Computed values

compound; system; theory; remark; E − 0.875 E(perovskite BaTiO3) − 0.125 E(perovskite BaZrO3) [meV per formula unit]
perovskite BaTiO3:Zr (1 Zr_Ti per 8 f.u.); vanishing stress tensor; r²SCAN+rVV10; not checked against measurements; 5.0